Computed values

When a surface O atom (bonded to Si, and to Si of the adsorbate; 0.3 Å below the adsorbate-free surface's top heavy atom) beside the adsorbed product of the step O-Si(nPr)Cl2* + H → O-SiCl2* + C3H8 (earlier: Si(nPr)Cl3 binds at O-H and loses Cl as HCl) on OH-terminated α-cristobalite SiO₂(101) bearing 4.9 single Si–OH groups per square nanometer (coverage 0.61 × 10¹⁴ cm⁻²) is calculated with r2SCAN on r2SCAN+rVV10 geometries (remark: the product may have lower forms), the initial-state Bader charge of O (no core hole) is -1.62 e and the QTAIM charge of O in the presence of the core hole, including the hole's charge is -0.93 e.

When a surface O atom (bonded to 2 Hf, and to Ru of the adsorbate; 0.7 Å below the adsorbate-free surface's top heavy atom) beside the adsorbed product of the step O-H* + Ru(EtCp)(dmpd) → O-Ru(EtCp)* + Hdmpd (dmpd = 2,4-dimethylpentadienyl) on hydroxylated monoclinic HfO₂(1̄11) surface (2.3 terminal OH/nm², 2.3 bridging OH/nm²) (coverage 0.76 × 10¹⁴ cm⁻²) is calculated with r2SCAN on r2SCAN+rVV10 geometries (remark: the product may have lower forms), the initial-state Bader charge of O (no core hole) is -1.21 e and the QTAIM charge of O in the presence of the core hole, including the hole's charge is -0.76 e.

When a surface O atom (bonded to H and Al, and to Mo of the adsorbate; donating an H bond to O; 0.5 Å above the adsorbate-free surface's top heavy atom) beside intact adsorbed MoF6 on hydroxylated α-Al₂O₃(0001) slab carrying 15.3 bridging OH groups per square nanometer of surface (coverage 0.73 × 10¹⁴ cm⁻²) is calculated with r2SCAN on r2SCAN+rVV10 geometries (remark: a bond of the surface opens), the initial-state Bader charge of O (no core hole) is -1.27 e.